First-principles data

compound, case, functional, remark, result
bare (101) surface of anatase TiO2, "ordered monolayer of the amine C6H7N (R-NH2 → RNH2*, R = phenyl)", BEEF-vdW on rev-vdW-DF2 geometries, "not checked against measurements; a small difference, which magnifies errors", grafting energy per additional molecule between grafting densities of 2.58 and 3.45 nm⁻² (negative = favourable) -0.9 eV; grafting energy per additional molecule between grafting densities of 3.45 and 5.17 nm⁻² (negative = favourable) 0.6 eV
uncoated TiN(100) substrate, "ordered monolayer of the phosphonic acid C4H11O3P (R-PO(OH)2 → RPO3H* + ½ H2, R = butyl)", r2SCAN+rVV10 on rev-vdW-DF2 geometries, "not checked against measurements; a small difference, which magnifies errors", grafting energy per additional molecule between grafting densities of 3.20 and 3.74 nm⁻² (negative = favourable) -3.6 eV; grafting energy per additional molecule between grafting densities of 3.74 and 4.48 nm⁻² (negative = favourable) -3.7 eV
a-SiO2 (4.1 OH/nm²), "inhibitor layer of hexafluoroacetylacetone (enol) (bound by Hhfac + OH* → C5HO2F6* + H2O), lateral cell area: 1.45 nm²", ωB97M-V//r2SCAN+rVV10, r2SCAN+rVV10 missed its lab check on layers' densities and losses; one patch of a glass that a learned potential made; the slab has a lower form; this layer may not form, "ΔE_rxn per added molecule, 0 → 0.7 nm⁻² -0.12 eV; ΔE_rxn per added molecule, 0.7 → 1.4 nm⁻² 0.17 eV; ΔE_rxn per added molecule, 1.4 → 2.1 nm⁻² 0.04 eV"
bare copper(111), "inhibitor layer of benzaldehyde (bound by benzaldehyde → C7H5O* + ½ H2), lateral cell area: 1.48 nm²", r2SCAN+rVV10, this method missed its lab check on layers' densities and losses; the full layer is unfavourable at 200 °C and 100 Pa; this layer may not form, "ΔE_rxn per added molecule, 4 → 4.7 nm⁻² -0.07 eV; ΔE_rxn per added molecule, 4.7 → 5.4 nm⁻² 1.54 eV"
uncoated Cu2O(111) substrate, "ordered monolayer of the carboxylic acid C13H23F3O2 (R-COOH → RCOO* + H*, R = 12,12,12-trifluorododecyl, H* on a surface anion)", r2SCAN+rVV10 on rev-vdW-DF2 geometries, "not checked against measurements; a non-stoichiometric surface may be more stable; a small difference, which magnifies errors; at one density or more, protons moved, so the layer isn't quite the equation's product; at one density or more, includes a rearrangement of the surface", grafting energy per additional molecule between grafting densities of 2.15 and 3.23 nm⁻² (negative = favourable) -3.0 eV
a-Al2O3 (7.2 OH/nm²), "inhibitor layer of butylamine (bound by BuNH2 + OH* → C4H10N* + H2O), lateral cell area: 1.11 nm²", HSE06-D3(BJ)//r2SCAN+rVV10, r2SCAN+rVV10 missed its lab check on layers' densities and losses; one patch of a glass that a learned potential made; some protons have moved; the slab has a lower form, "ΔE_rxn per added molecule, 0 → 0.9 nm⁻² -0.05 eV; ΔE_rxn per added molecule, 0.9 → 1.8 nm⁻² -0.51 eV; ΔE_rxn per added molecule, 1.8 → 2.7 nm⁻² 0.14 eV"
bare molybdenum(110), "inhibitor layer of butanethiol (bound by BuSH → C4H9S* + ½ H2), lateral cell area: 1.54 nm²", RPBE//r2SCAN+rVV10, r2SCAN+rVV10 missed its lab check on layers' densities and losses, "ΔE_rxn per added molecule, 3.9 → 4.6 nm⁻² -0.73 eV; ΔE_rxn per added molecule, 4.6 → 5.2 nm⁻² -0.17 eV; ΔE_rxn per added molecule, 5.2 → 5.9 nm⁻² -0.16 eV; ΔE_rxn per added molecule, 5.9 → 6.5 nm⁻² 2.66 eV"
bare tungsten(110), "inhibitor layer of butyltrihydroxysilane (bound by Si(nBu)(OH)3 → SiC4H11O3* + ½ H2), lateral cell area: 1.48 nm²", r2SCAN+rVV10, this method missed its lab check on layers' densities and losses, "ΔE_rxn per added molecule, 0 → 0.7 nm⁻² -2.56 eV; ΔE_rxn per added molecule, 0.7 → 1.3 nm⁻² -2.76 eV; ΔE_rxn per added molecule, 1.3 → 2 nm⁻² -2.70 eV; ΔE_rxn per added molecule, 2 → 2.7 nm⁻² -2.70 eV; ΔE_rxn per added molecule, 2.7 → 3.4 nm⁻² -2.98 eV; ΔE_rxn per added molecule, 3.4 → 4 nm⁻² -3.35 eV"
(0001) face of bare ruthenium, "ordered monolayer of the alcohol C4H10O (R-OH → RO* + ½ H2, R = butyl)", r2SCAN+rVV10 on rev-vdW-DF2 geometries, "not checked against measurements; a small difference, which magnifies errors", grafting energy per additional molecule between grafting densities of 3.97 and 4.54 nm⁻² (negative = favourable) -1.0 eV; grafting energy per additional molecule between grafting densities of 4.54 and 5.29 nm⁻² (negative = favourable) -0.9 eV
pristine m-HfO2(-111), "ordered monolayer of the thiol C7H8S (R-SH → RS* + H*, R = benzyl, H* on a surface anion)", BEEF-vdW on rev-vdW-DF2 geometries, "not checked against measurements; a small difference, which magnifies errors; at one density or more, protons moved, so the layer isn't quite the equation's product", grafting energy per additional molecule between grafting densities of 2.29 and 4.58 nm⁻² (negative = favourable) -0.6 eV
pristine m-ZrO2(-111), "ordered monolayer of the alcohol C12H26O (R-OH → RO* + H*, R = dodecyl, H* on a surface anion)", r2SCAN+rVV10 on rev-vdW-DF2 geometries, "not checked against measurements; a small difference, which magnifies errors; at one density or more, protons moved, so the layer isn't quite the equation's product", grafting energy per additional molecule between grafting densities of 2.25 and 4.51 nm⁻² (negative = favourable) -2.3 eV
"disordered RuO2 layer on Ru(0001), with 3.8 OH per nm² (a model of ruthenium's native oxide)", "inhibitor layer of acetic acid (bound by AcOH + OH* → C2H3O2* + H2O), 1.57 nm² cell", optB88-vdW//r2SCAN+rVV10, r2SCAN+rVV10 missed its lab check on layers' densities and losses; its electronic state is in doubt; one patch of a glass that a learned potential made; sensitive to the site, "ΔE_rxn per added molecule, 0 → 0.6 nm⁻² -1.07 eV; ΔE_rxn per added molecule, 0.6 → 1.3 nm⁻² -0.52 eV; ΔE_rxn per added molecule, 1.3 → 1.9 nm⁻² -0.32 eV; ΔE_rxn per added molecule, 1.9 → 2.5 nm⁻² -0.48 eV; ΔE_rxn per added molecule, 2.5 → 3.2 nm⁻² -0.25 eV; ΔE_rxn per added molecule, 3.2 → 3.8 nm⁻² -0.19 eV"